Simulation summary

Compound; Symmetry; Case; Theory; Remark; Result
Sr3Al2Si2; Immm, #71; tin atom occupying a silicon lattice site, 10% Sn; r2SCAN+D3(BJ); -; mean density of states in a window of roughly ±0.4 eV centred on EF 0.287 states/eV per atom
full-Heusler MnCo2Al; -; -; DFT-LDA; -; "mean density of states in a window of roughly ±0.4 eV centred on EF 0.794 states/eV per atom; spin polarisation near the Fermi level 68.38 %; max. atomic spin moment ms 2.544 μ_B"
TaPd14Cu; P4/mmm; -; r2SCAN+SOC; -; mean density of states in a window of roughly ±0.4 eV centred on EF 0.945 states/eV per atom
DyCu4In; F-43m; Y substituting for Dy, 1 in 4; r2SCAN meta-GGA; -; "mean density of states in a window of roughly ±0.4 eV centred on EF 0.633 states/eV per atom; spin polarisation near the Fermi level -61.39 %; total spin magnetic moment of the cell 14.64 μ_B; max. atomic spin moment ms 4.741 μ_B"
PtAu5Sn6Sb6; P1, #1; far pair; r2SCAN meta-GGA; doubtful; "mean density of states in a window of roughly ±0.4 eV centred on EF 0.466 states/eV per atom; binding energy Eb of the defect pair (negative for attraction) 0.011 eV"
RuRhPt2Al4; P4mm, #99; manganese atom occupying a ruthenium lattice site, 1 in 4; HSEsol; -; "mean density of states in a window of roughly ±0.4 eV centred on EF 0.236 states/eV per atom; spin polarisation near the Fermi level 0.15 %; total spin magnetic moment of the cell 3.245 μ_B; max. atomic spin moment ms 3.888 μ_B"
Yb4Bi3; I-43d, #220; neutral ytterbium-on-bismuth antisite defect, 28-atom cell; HISS; -; mean density of states in a window of roughly ±0.4 eV centred on EF 0.238 states/eV per atom
CoIn6; P4/mmm, #123; gallium atom occupying an indium lattice site (site 1 of 3), 1 in 24; HSE06 hybrid DFT; -; mean density of states in a window of roughly ±0.4 eV centred on EF 0.493 states/eV per atom